Simulation summary

compound & case & theory & remark & result \\
\hline
SiHCl$_3$* → SiCl$_3$* + H* on Cl-precovered, Si-terminated NbSi$_2$(10$\bar{1}$2) (9.1 Cl/nm²) & 1.53 nm² cell & rev-vdW-DF2 & the layer has a lower arrangement that the search missed; the surface itself rearranges; counts from the reactant's rearranged layer; the top may be too high, as its layer is in a higher form than the reactant's; the search may have missed a lower arrangement of the layer; may include a further rebuilding of the surface & length of the breaking Si-H bond in the transition state 2.00 Å; rigid-slab imaginary frequency at the first-order saddle point, given as a positive number 861 cm⁻¹; q$_{ads}$(TS), net Bader charge -0.43 e; ΔZPE‡ (forward) -0.09 eV \\
the reaction CHCHCHCHCHC* → CHCCHCHCHC* + H* on Al/Ru-terminated RuAl(110) & - & harmonic transition-state theory on optB88-vdW//rev-vdW-DF2 & the same calculation in rev-vdW-DF2 missed its lab check on barriers & log10 k$_{fwd}$ (s⁻¹) at 200 °C 9.0; log10 k$_{fwd}$ (s⁻¹) at 300 °C 9.9; log10 k$_{fwd}$ (s⁻¹) at 400 °C 10.5; log10 of the reverse rate constant in s⁻¹ at 300 °C, per site at unit coverages 2.7 \\